Computed values

We ran PBEsol on the (100) surface of Pt2GeSi (Pmn21) (3.6 Å film) (remark: doubtful) and found that its E_vac − EF is 4.93 eV. When arsenic at the sulfur position (site 3 of 4) in Mo3ReS8 (No. 25) (doped with 3.12% arsenic) is calculated with r2SCAN+D3(BJ) (remark: doubtful: the average over energy may be far from the value at the Fermi level itself, and can even change the other way), the near-Fermi-level density of states (DOS, window half-width ≈ 0.4 eV) is 0.226 states/eV per atom. When Al6As2PSb3 (Cm) is calculated with PBE+D3(BJ), the hole effective mass mh* harmonically averaged over directions is 0.214 m_e and the E_mix (ref. Al2AsSb and Al2PSb, both R3m) is -0.661 meV/atom. When the (010) facet of Li2Ga2Se3S (No. 8) (t_film = 9.8 Å) is calculated with PBE+D3 (remark: doubtful: it includes the strain energy of another functional's geometry), the γ_surf is 0.37 J/m^2. When germanium at the gallium position (site 1 of 2) in Ga2InP3 (No. 156) (1/8 substitution) is calculated with PBEsol (remark: doubtful), the total magnetization of the cell is 0.033 μB and the highest spin magnetic moment among all atomic sites is 0.007 μB. When Hf3TaTi4Si8 (No. 6) is calculated with WC, the near-Fermi-level density of states (DOS, window half-width ≈ 0.4 eV) is 0.388 states/eV per atom. We ran PBE on BiSi2TaO8 (No. 119) (remark: without LO-TO splitting) and found that its highest phonon wavenumber at q = 0 (without LO–TO splitting) is 1020 cm-1. When the (100) surface of GeSiO4 (Pmn21) (8.4 Å film) is calculated with LAK, the E_vac − E_CBM is 5.46 eV. We ran PBEsol on a neutral oxygen monovacancy (site 6 of 6) in TaNbO5 (No. 10) (28-atom cell, chemical potentials of the pure elements) (remark: doubtful) and found that its E_f is 5.82 eV. In the lab, bulk Ca2SnO4 (Pbam) shows a band gap of 5.05 eV. When the (100) surface of Ca2SnO4 (Pbam) (8.6 Å film) is calculated with HSE06@PBE, the calculated band gap Eg is 3.23 eV. We ran PBEsol on HgZnSSe (No. 160) and found that its length of lattice vector a is 4.033 Å and its c is 20.28 Å. We ran PBEsol on the (100) facet of InGa2N3 (No. 36) (t_film = 5.0 Å) and found that its mean nearest-neighbour (NN) spacing is 1.903 Å, its height difference between the highest and lowest nuclei in the film is 3.562 Å and its separation of the closest pair of atoms is 1.837 Å.